Compound	Space group	System	Theory	d<sub>NN</sub>(Cl), bulk, q = +1 [angstrom]	net charge on the chlorine atom from Löwdin population analysis, for the bulk defect with total charge +1 [e]
Si (elemental silicon)	Fd-3m	Cl on an interstitial site at the Shockley partial with a 30° angle between Burgers vector and dislocation line, Burgers vector 1/6⟨112⟩, line along ⟨110⟩, glide plane (111), core structure: glide set, with its core atoms paired along the line, one defect per 15.4 Å of line	r²SCAN	2.14	0.00